Computed values

According to HSE06@PBE, a neutral Se-on-Cd antisite (site 2 of 2) in a sheet of Cd2AsPSe6 (30-atom cell) has a calculated largest energy gap near the Fermi level of 1.565 eV and a calculated occupied-unoccupied gap of 1.565 eV. At the LDA level, TaNbSe2Te2 [Cm] shows a calculated band gap of 0.00 eV. At the PBEsol level, substitutional Cd on the Cu site (CdCu) (next to 3 Al, 6 Cu and 3 Pt) in PtCu4Al2 [No. 160] (6.25% Cd) shows an electronic DOS in a window of about ±0.4 eV centered on the Fermi energy of 0.340 states/eV per atom. At the PBE level, substitutional Sb on the S site (SbS) in marcasite iron disulfide (1 in 16) shows a length of lattice vector a of 4.531 Å, a lattice constant b of 5.483 Å, a c lattice constant of 3.400 Å, a mean distance between the dopant and its 4 nearest neighbours of 2.437 Å and a ΔV_atom/V_atom of 3.764 %. At the LDA level, an InGa2Al2As5(11-20) slab [No. 160] (6.1 Å film) shows a conduction band minimum below the vacuum level of 4.93 eV. At the RPBE level, a V2RuCoSi2(100) slab [No. 31] (7.4 Å film) (remark: doubtful: it includes the strain energy of another functional's geometry) shows a surface energy γ of 2.55 J m-2. According to LDA, a Fe3Co(100) slab [No. 51] (4.0 Å film) (remark: doubtful: it includes the strain energy of another functional's geometry) has a surface energy γ of 3.23 J m-2. According to MEAM (force field), Si3C5 [No. 215] has a G_Hill of 168.2 GPa, a modulus of elasticity (Hill average) of 389.9 GPa, an enthalpy of mixing ΔH_mix with respect to pure Fd-3m silicon and Fd-3m carbon of -128.1 meV atom⁻¹, a Poisson's ratio from the Hill-averaged bulk and shear moduli of 0.159, an empirically estimated Vickers hardness of 25.39 GPa and a polycrystalline longitudinal sound velocity of 10.85 km s⁻¹.